AuCuIn4 (space group P4/mmm), +1% biaxial strain in the (110) plane, other dimensions held / HSE06 hybrid DFT / calculated electronic band gap 0.00 eV
zinc-blende CdTe (space group F-43m), shear strain of +1.12% between the [001] and [110] directions / HSE06 hybrid DFT / calculated electronic band gap 1.49 eV [measured: unstrained CdTe (F-43m): band gap 1.45 eV (298 K)]